Simulation summary

When a complex of a C substitutional on O and a missing O atom in ferroelectric orthorhombic hafnium oxide (charge +1, spin 1/2, on the O site with 4 Hf at a mean 2.18 Å and the O site with 4 Hf at a mean 2.18 Å, about C1 symmetry, nucleus: Hf with 6 O at 1.99 to 2.84 Å and 1 C at 2.15 Å, 2.15 Å from the atom with the most spin) is calculated with DD-PBE0 on HSE06 geometries (remark: this charge is never the stable one; the electron may be partly the host's own), the net spin within the atom's Voronoi cell is 0.005 electrons.
We ran PBEsol on HSE06 geometries on C on Si's site next to Ti on Si's site in 4H-SiC (P63mc) (4H polytype, charge -1, spin 1/2, on the quasi-cubic site of Si and the quasi-cubic site of Si, about C1 symmetry, nucleus: Ti with 4 C at 2.05 to 2.10 Å, part of the defect and with the most spin) and found that its net spin within the atom's Voronoi cell is 0.498 electrons.